When Ba2PbRuS6 in No. 123 is calculated with DFT (PBEsol), the formation energy is -0.77 eV per atom.